First-principles data

According to PBEsol at r2SCAN's lattice, the As_N–Beᵢ pair in wurtzite gallium(III) nitride [#186] (charge +2, Cs symmetry, local vibrational mode: the 3rd highest of 7, mostly of atoms other than the defect's Be, in a phonon gap) (remark: its lab check passed, but had no case like this) has a harmonic vibrational wavenumber of 487 cm-1.
Experimentally, SiC (4H, P63mc) has a defect level below the conduction band of 0.74 eV (for Cr, donor, deeper level) and a defect level below the conduction band of 0.15 eV (for Cr, donor). At the r2SCAN level, Cr on Si's site in 3C-SiC [F-43m] (net spin 1 μB at charge +1 and 2 μB at charge 0) (remark: this method missed its lab check) shows a (+/0) donor level above the valence band of 0.08 eV and a (+/0) donor level below the conduction band of 1.65 eV.
According to PBEsol (partly with r2SCAN force constants) + T-matrix and Boltzmann transport, Zn_Ga in alpha-gallia [#167] (1 × 10^20 defects per cm^3, each with charge +1 and 2 unpaired electrons, no phonon scattering by free carriers) (remark: the same calculation in r2SCAN missed its lab check on dopants that give free carriers; leaves out scattering by the defect's spin or reorientation; the change in the bonds probably reaches beyond the atoms calculated; sensitive to a small gap between the defect's levels) has a mean phonon-defect scattering rate τ⁻¹ at 1.5 THz from the mass perturbation VM alone of 0.0011 ns⁻¹, a mean phonon-defect scattering rate τ⁻¹ at 2 THz from the mass perturbation VM alone of 0.0040 ns⁻¹, a mean phonon-defect scattering rate τ⁻¹ at 3 THz from the mass perturbation VM alone of 0.031 ns⁻¹, a mean phonon-defect scattering rate τ⁻¹ at 4 THz from the mass perturbation VM alone of 0.24 ns⁻¹, a mean phonon-defect scattering rate τ⁻¹ at 6 THz from the mass perturbation VM alone of 0.42 ns⁻¹ and a mean phonon-defect scattering rate τ⁻¹ at 8 THz from the mass perturbation VM alone of 0.54 ns⁻¹.
According to CCSD(T)//ωB97X-D3(BJ), the gas-phase dissociative electron attachment e⁻ + AlF3(PMe3) → AlF3⁻ + PMe3 (remark: not checked against measurements) has a thermochemical threshold at 0 K of 0.55 eV.
According to r2SCAN with spin–orbit coupling, GaPtSc [#62] (remark: not checked against measurements) has an areal ballistic conductance for transport normal to the (111) plane of 0.536 ×10¹⁵ S/m² and a direction-averaged specific Sharvin conductance of 0.511 ×10¹⁵ S/m².
According to r2SCAN+rVV10 on r2SCAN geometries, the recoil ejection of Cl from the surface of initially bare cubic TaN(100), then modified (added Cl: 10.4 per nm²) (outermost Cl atom with 1 Cl-Ta bond to the surface, recoil along the outward surface normal, 0.77 nm² cell, 0 K) (remark: not checked against measurements; r2SCAN probably overstates the slab's magnetism) has a frozen-geometry removal energy E_rem of neutral Cl of 4.92 eV.
At the optB88-vdW//rev-vdW-DF2 level, the reaction Rh(MeCp)(chd)* → Rh(cyclo[C(CH2)CHCHCHCH])(chd)* + H* on Rh(111) precovered with 5.7 NH per nm² (1.57 nm² cell, chd: 1,3-cyclohexadiene) (remark: the same calculation in rev-vdW-DF2 missed its lab check on clean surfaces' barriers; the barrier may be far too high, as the path may not begin at the reactant's lowest pose) shows an activation energy (Ea) relative to the adsorbed reactant state of 1.30 eV.
At the PBEsol ΔSCF on r2SCAN+rVV10 geometries level, an O atom (in C5H7O2; bonded to C, and to 2 La of the surface) of reacted acetylacetone (enol) (split into C5H7O2 (on La) and H (on O)) on bare hexagonal La₂O₃(0001) surface (surface coverage 0.83 nm⁻²) (remark: its lab check passed, but had no case like this; the substrate's O line converged slowly; other products may be lower; a little less sure, as it converged slowly) shows an O 1s CLS relative to the substrate component of 2.76 eV.
According to ωB97M-V//r2SCAN+rVV10, MeOH adsorbed on Si(111), with one OH on each top Si atom (molecular adsorption, coverage 0.87 nm⁻²) (remark: not checked against measurements; an idealized termination) has an adsorption energy (negative if bound) of -0.73 eV.
According to PBE0-D3(BJ)/SMD//B3LYP-D4, the reaction CH₃C(O)OOH + Si(OH)₃(SiH(SiH₃)₂) → CH₃COOH + Si(OH)₃(OSiH(SiH₃)₂) in aqueous solution (1 mol dm⁻³ in pure water, undissociated forms, no explicit solvent) (remark: checked against only a few measurements) has a ΔG of reaction (25 °C) of -495.8 kJ mol⁻¹.
According to HSE06 on r2SCAN geometries, an O atom (bonded to 1 In and 3 Zn; 2.69 Å from the defect) at an O vacancy (charge +2; the missing O was bonded to 1 In and 3 Zn; nearest metals Zn at 2.3 Å, Zn at 2.3 Å, Zn at 2.5 Å, In at 2.5 Å and Zn at 3.1 Å) in non-crystalline In-Zn oxide of metal composition In:Zn = 1:3 (remark: such values missed their lab check; a learned potential made the glass; includes a lasting rearrangement of the glass) has a C_Q(¹⁷O) of 3.36 MHz.
According to rev-vdW-DF2, the reaction SiH2I2* → SiHI2* + H* on Si-terminated Mo3Si(110) precovered with 8.9 Si per nm² (1.35 nm² cell) (remark: this method missed its lab check on clean surfaces' barriers; an adsorbed state may be short-lived; DFT didn't follow the whole path) has a reverse activation barrier from the separately adsorbed products of 1.13 eV.